Computed values

At the transition-state theory on ωB97M-V//r2SCAN+rVV10 level, the reaction O-H* + Ti(NMe2)4 → O-Ti(NMe2)3* + HNMe2 (Ti(NMe2)4 = tetrakis(dimethylamido)titanium) on a-SiO2 with an OH site density of 4.1 sites/nm² (1.45 nm² cell, gas at 10 Pa) (remark: r2SCAN+rVV10 missed its lab check on sticking probabilities; a higher saddle may lie on the way; an unconfirmed saddle; one patch of a glass that a learned potential made; the saddle may be that of another motion; the slab has a lower form; with estimated vibrations) shows a log10(net TOF / s⁻¹) at 150 °C, without competing reactions of 4.2, a log10(net TOF / s⁻¹) at 250 °C, without competing reactions of 4.2, a log10(net TOF / s⁻¹) at 350 °C, without competing reactions of 3.4 and a log10(net TOF / s⁻¹) at 450 °C, without competing reactions of 2.1.
At the transition-state theory on r2SCAN+rVV10 level, the reaction MoO2Cl2 → MoO2Cl* + Cl* on bare W(110) (1.13 nm² cell, gas at 10 Pa) (remark: this method missed its lab check on sticking probabilities; an upper limit; no saddle was found; the adsorbed molecule has a nearly broken bond) shows a log10(net TOF / s⁻¹) at 150 °C, without competing reactions of 4.3, a log10(net TOF / s⁻¹) at 250 °C, without competing reactions of 4.2, a log10(net TOF / s⁻¹) at 350 °C, without competing reactions of 4.2 and a log10(net TOF / s⁻¹) at 450 °C, without competing reactions of 4.1.
At the transition-state theory on HSE06-D3(BJ)//r2SCAN+rVV10 level, the reaction [C6H13S]* + HfCp(NMe2)3 → NMe2* + [C6H13S]Hf(C5H5)(NMe2)2 (HfCp(NMe2)3 = (cyclopentadienyl)tris(dimethylamido)hafnium) at a full inhibitor layer of hexanethiol (bound by HexSH + OH* → C6H13S* + H2O; 4.2 per nm²) on amorphous HfO2 with 6.7 OH per nm² (1.19 nm² cell, gas at 10 Pa) (remark: not checked against measurements; a higher saddle may lie on the way; from a constrained structure, not a true saddle; in the adsorbed product the ligand only bridges to the surface; one patch of a glass that a learned potential made; other bonds change too; the separated products may be too high; with estimated vibrations) shows a log10(net TOF / s⁻¹) at 150 °C, without competing reactions of -34.2, a log10(net TOF / s⁻¹) at 250 °C, without competing reactions of -29.0 and a log10(net TOF / s⁻¹) at 350 °C, without competing reactions of -25.5.
At the transition-state theory on r2SCAN+rVV10 level, the reaction O-H* + Ru(EtCp)(dmpd) → O-Ru(EtCp)* + Hdmpd (Ru(EtCp)(dmpd) = (2,4-dimethylpentadienyl)(ethylcyclopentadienyl)ruthenium) on a-Al2O3 with an OH site density of 7.2 sites/nm² (1.11 nm² cell, gas at 10 Pa) (remark: this method missed its lab check on sticking probabilities; crowded by its periodic images; one patch of a glass that a learned potential made; the slab has a lower form) shows a log10(net TOF / s⁻¹) at 150 °C, without competing reactions of -4.2, a log10(net TOF / s⁻¹) at 250 °C, without competing reactions of -3.7, a log10(net TOF / s⁻¹) at 350 °C, without competing reactions of -3.6 and a log10(net TOF / s⁻¹) at 450 °C, without competing reactions of -3.4.
According to transition-state theory on HSE06-D3(BJ)//r2SCAN+rVV10, the reaction [C11H19O2]* + RuO4 → [C11H19O2]O2RuO2* at a full inhibitor layer of 2,2,6,6-tetramethyl-3,5-heptanedione (enol) (bound by Hthd + NH2* → C11H19O2* + NH3; 1.7 per nm²) on amorphous Si3N4, surface groups: 4.3 NH2/nm² + 4.3 NH/nm² (1.16 nm² cell, gas at 10 Pa) (remark: not checked against measurements; its edge-sharing tetrahedra may be unusually reactive; its electronic state is in doubt; one patch of a glass that a learned potential made; the product can fall back, so it assumes a further step that takes 1 s; the slab has a lower form; with estimated vibrations) has a log10(net TOF / s⁻¹) at 150 °C, without competing reactions of -7.3, a log10(net TOF / s⁻¹) at 250 °C, without competing reactions of -5.9 and a log10(net TOF / s⁻¹) at 350 °C, without competing reactions of -5.0.
According to transition-state theory on r2SCAN+rVV10, the reaction MoOCl4 → MoOCl3* + Cl* at a full inhibitor layer of aniline (bound by aniline → C6H6N* + ½ H2; 2.6 per nm²) on clean Mo(110) surface (1.54 nm² cell, gas at 10 Pa) (remark: not checked against measurements; each molecule is taken to wait as the bound ion; from a constrained structure, not a true saddle; the adsorbed precursor is ionized, so this holds only at about one per cell; the inhibitors move aside, over an unknown barrier; the product can fall back, so it assumes a further step that takes 1 s; the top may be a constrained point on the way into the layer; with estimated vibrations) has a log10(net TOF / s⁻¹) at 250 °C, without competing reactions of -8.4, a log10(net TOF / s⁻¹) at 400 °C, without competing reactions of -6.8 and a log10(net TOF / s⁻¹) at 550 °C, without competing reactions of -5.7.
According to transition-state theory on HSE06-D3(BJ)//r2SCAN+rVV10, the reaction MoOCl4 → MoOCl3* + Cl* (with one of the surface's O pulled off it and onto the Mo) on a-Ta2O5 with an OH site density of 4.7 sites/nm² (1.27 nm² cell, gas at 10 Pa) (remark: r2SCAN+rVV10 missed its lab check on sticking probabilities; a lower path may exist; includes a surface proton's move; one patch of a glass that a learned potential made; other bonds change too; the product can fall back, so it assumes a further step that takes 1 s; the slab has a lower form; with estimated vibrations) has a log10(net TOF / s⁻¹) at 150 °C, without competing reactions of 4.1, a log10(net TOF / s⁻¹) at 250 °C, without competing reactions of 3.5, a log10(net TOF / s⁻¹) at 350 °C, without competing reactions of 2.8 and a log10(net TOF / s⁻¹) at 450 °C, without competing reactions of 1.1.
According to transition-state theory on rev-vdW-DF2//r2SCAN+rVV10, the reaction BuSH → SBu* + H* (by S-H scission, on the surface's metal atoms; BuSH = butanethiol) on Ru(0001) surface covered by a quarter monolayer of oxygen on hcp sites in a (2×2) pattern (1.01 nm² cell, gas at 10 Pa) (remark: this method missed its lab check on sticking probabilities; with estimated vibrations) has a log10(net TOF / s⁻¹) at 150 °C, without competing reactions of 4.4, a log10(net TOF / s⁻¹) at 250 °C, without competing reactions of 4.4, a log10(net TOF / s⁻¹) at 350 °C, without competing reactions of 4.3 and a log10(net TOF / s⁻¹) at 450 °C, without competing reactions of 4.3.
According to transition-state theory on rev-vdW-DF2//r2SCAN+rVV10, the reaction O-H* + HfI4 → O-HfI3* + HI on TiN(111) + 1 ML O (next-layer N sites) + 1/3 ML H (on O) (0.93 nm² cell, gas at 10 Pa) (remark: this method missed its lab check on sticking probabilities) has a log10(net TOF / s⁻¹) at 150 °C, without competing reactions of 4.0, a log10(net TOF / s⁻¹) at 250 °C, without competing reactions of 3.6, a log10(net TOF / s⁻¹) at 350 °C, without competing reactions of 2.9 and a log10(net TOF / s⁻¹) at 450 °C, without competing reactions of 2.3.
At the transition-state theory on optB88-vdW//r2SCAN+rVV10 level, the reaction [C6H13S]* + HfCl4 → Cl* + [C6H13S]HfCl3 at a full inhibitor layer of hexanethiol (bound by HexSH → C6H13S* + ½ H2; 6.1 per nm²), less one molecule per cell, on clean Cu(111) surface (1.48 nm² cell, gas at 10 Pa) (remark: not checked against measurements; from a constrained structure, not a true saddle; the products lie above the transition state; the top may be a constrained point on the way into the layer; with estimated vibrations) shows a log10(net TOF / s⁻¹) at 150 °C, without competing reactions of -10.1, a log10(net TOF / s⁻¹) at 250 °C, without competing reactions of -7.4 and a log10(net TOF / s⁻¹) at 350 °C, without competing reactions of -6.2.
At the transition-state theory on HSE06-D3(BJ)//r2SCAN+rVV10 level, the reaction O-H* + butanal → O-(butanal·H)* on a-TiO2 with an OH site density of 4.1 sites/nm² (1.46 nm² cell, gas at 10 Pa) (remark: r2SCAN+rVV10 missed its lab check on sticking probabilities; one patch of a glass that a learned potential made; the product can fall back, so it assumes a further step that takes 1 s) shows a log10(net TOF / s⁻¹) at 150 °C, without competing reactions of -3.7, a log10(net TOF / s⁻¹) at 250 °C, without competing reactions of -5.5, a log10(net TOF / s⁻¹) at 350 °C, without competing reactions of -6.9 and a log10(net TOF / s⁻¹) at 450 °C, without competing reactions of -7.9.